DFT results

Formula, Symmetry, Case, Functional, Remark, Result
MgCuAgZn6, #8, (010) plane strained biaxially by +1.5%, mBEEF, -, density of states N(E) averaged over approximately EF ± 0.2 eV 0.261 states/eV per atom
Y2Pt5P2, #123, -, r2SCAN+rVV10, doubtful, density of states N(E) averaged over approximately EF ± 0.2 eV 0.290 states/eV per atom
SrMg2Ag2, #139, -, r2SCAN meta-GGA, -, density of states N(E) averaged over approximately EF ± 0.2 eV 0.510 states/eV per atom
Fe2CuAlC, #123, -, DFT-LDA, -, density of states N(E) averaged over approximately EF ± 0.2 eV 0.857 states/eV per atom; spin polarization near the Fermi level -54.02 %; Voigt–Reuss–Hill shear modulus 102.7 GPa; E_VRH 269.9 GPa; C11 529.3 GPa; C12 140.3 GPa
CrPd2Zn6, #12, in the CrPd2Au6 lattice, DFT (PBEsol), -, density of states N(E) averaged over approximately EF ± 0.2 eV 0.405 states/eV per atom; spin polarization near the Fermi level 9.50 %; maximum site-projected spin moment 3.485 Bohr magnetons
Ni4SnSb, #99, shear strain of +3% between the [001] and [110] directions, HSE06 hybrid DFT, -, density of states N(E) averaged over approximately EF ± 0.2 eV 0.444 states/eV per atom; total energy per atom referenced to zero strain -1.814 meV per atom; shearing stress -1.313 GPa
HfNbF6, #225, -, r2SCAN-L, -, density of states N(E) averaged over approximately EF ± 0.2 eV 1.388 states/eV per atom
MoB, I41/amd, "-4.5% uniaxial strain along [001], other dimensions held", DFT (PBEsol), -, density of states N(E) averaged over approximately EF ± 0.2 eV 0.314 states/eV per atom; total energy per atom referenced to zero strain 42.20 meV per atom; stress along the uniaxial loading direction (positive for tension) -31.35 GPa
ZrVS3Se, #6, [010] axis strained uniaxially by +1.5%, MS-B86bl, -, density of states N(E) averaged over approximately EF ± 0.2 eV 0.296 states/eV per atom; spin polarization near the Fermi level 77.70 %; maximum site-projected spin moment 1.299 Bohr magnetons
Ru4Mo3, #139, -, r2SCAN meta-GGA, -, density of states N(E) averaged over approximately EF ± 0.2 eV 1.181 states/eV per atom
TaPt2S3Se3, #8, (100) plane strained biaxially by +3.6%, r2SCAN+D3(BJ), -, density of states N(E) averaged over approximately EF ± 0.2 eV 0.505 states/eV per atom; total energy per atom referenced to zero strain 12.39 meV per atom; mean in-plane stress σ∥ (positive = tensile) 2.536 GPa
Ta2SnTe6, #12, -, rVV10, -, density of states N(E) averaged over approximately EF ± 0.2 eV 0.485 states/eV per atom